Calculated properties

Within DFT-r2SCAN, orthorhombic SrNiSi [#62] is found to have a R at λ = 450 nm of 38 %, a R at λ = 550 nm of 44 %, a R at λ = 633 nm of 46 % and a R at λ = 650 nm of 46 %. RbSmHgTe3 [Cmcm] was studied in DFT-HSE06 (remark: 4f levels left out), where its calculated minimum direct energy gap equals 1.63 eV, its calculated band gap including spin-orbit coupling equals 1.41 eV and its calculated smallest direct gap including spin–orbit coupling (SOC) equals 1.41 eV. C2PCl9 [R-3m] was studied in r2SCAN+rVV10, where its formation energy from the elements equals -0.41 eV per atom. Within r2SCAN+U, trigonal MnGeTeO₆ [#163] is found to have an electron effective mass of 0.38 m0.